Simulation summary

the (100) tetragonal YMn2GeSi surface in I4mm, tetragonal (film thickness 7.7 Å) was studied in DFT-r2SCAN, where its workfunction equals 4.22 eV.
the (100) orthorhombic Ta2Pd surface in Fmmm, orthorhombic (film thickness 12.7 Å) was studied in DFT-r2SCAN, where its workfunction equals 3.94 eV.
Within DFT-r2SCAN, the (100) surface of Ni4Au2Sn7 in C2/m (6.6 Å film) is found to have a workfunction of 4.62 eV.
Within DFT-PBEsol, the (100) surface of La2Fe2O3S2 in I4/mmm (5.9 Å film) is found to have a workfunction of 3.34 eV.
The (001) surface of CrB-type YSi in Cmcm (11.4 Å film) was studied in r2SCAN+D3(BJ)-ATM, where its workfunction equals 3.13 eV.
Within DFT-HSE06, the (11-20) hexagonal Zr4AlC2Sb surface in P-6m2, hexagonal (film thickness 8.3 Å) is found to have a workfunction of 3.35 eV.
the (111) AuCu3-type UAl3 surface (film thickness 12.2 Å) was studied in DFT (LDA) (remark: not the ground state; doubtful), where its workfunction equals 3.85 eV.
the (010) orthorhombic Ca2Ni surface in Pnma, orthorhombic (film thickness 3.9 Å) was studied in DFT-r2SCAN, where its workfunction equals 2.89 eV.
Within DFT (LDA), the (100) tetragonal ScAlGe surface in P4/nmm, tetragonal (film thickness 11.6 Å) is found to have a workfunction of 3.94 eV.
the (11-20) rhombohedral Ni2AuSn4 surface in R-3m, rhombohedral (film thickness 8.4 Å) was studied in HSEsol, where its workfunction equals 4.68 eV.
the (101) tetragonal Sc3CoCu2 surface in P4/mmm, tetragonal (film thickness 9.0 Å) was studied in DFT-HSE06 (remark: doubtful), where its workfunction equals 3.43 eV.
the (100) tetragonal ordered Ta0.5Nb2.5W surface in I4/mmm, tetragonal (film thickness 9.1 Å) was studied in HISS, where its workfunction equals 4.76 eV.